DFT results

Task: estimate the r²SCAN+rVV10 result for a two-layer PtS$_{2}$ slab.
Answer: normal stiffness 41.7 GPa/nm, shear stiffness 39.8 GPa/nm and gap between the layers' outermost nuclei 2.74 Å

Task: estimate the r²SCAN+rVV10 result for a two-layer ZrNCl slab (remark: this method failed a lab check: normal stiffness).
Answer: normal stiffness 48.8 GPa/nm

Task: estimate the r²SCAN+rVV10 result for bilayer As (group 64) (remark: this method failed a lab check: normal stiffness).
Answer: normal stiffness 88.7 GPa/nm

Task: estimate the r²SCAN+rVV10 result for a two-layer CuC$_{2}$S$_{2}$O$_{6}$F$_{6}$ slab (remark: this method failed a lab check: normal stiffness).
Answer: normal stiffness 50.2 GPa/nm

Task: estimate the r²SCAN+rVV10 result for bilayer HfTe3.
Answer: normal stiffness 54.8 GPa/nm, shear stiffness 14.3 GPa/nm and gap between the layers' outermost nuclei 3.34 Å

Task: estimate the r²SCAN+rVV10 result for a two-layer VCl$_{3}$ slab (remark: this method failed a lab check: normal stiffness).
Answer: normal stiffness 51.3 GPa/nm

Q: What does r²SCAN+rVV10 give for bilayer La2TeI2 (remark: this method failed a lab check: normal stiffness)?
A: The normal stiffness is 28.5 GPa/nm.

Task: estimate the r²SCAN+rVV10 result for a two-layer CoTe$_{2}$ slab.
Answer: normal stiffness 108 GPa/nm, shear stiffness 25.0 GPa/nm and gap between the layers' outermost nuclei 2.91 Å

Task: estimate the r²SCAN+rVV10 result for a two-layer MnPSe$_{3}$ slab.
Answer: normal stiffness 45.2 GPa/nm, shear stiffness 14.0 GPa/nm and gap between the layers' outermost nuclei 3.31 Å

Q: What does r²SCAN+rVV10 give for a two-layer FeGa$_{2}$S$_{4}$ slab?
A: The normal stiffness is 46.8 GPa/nm, the shear stiffness is 12.0 GPa/nm and the gap between the layers' outermost nuclei is 3.19 Å.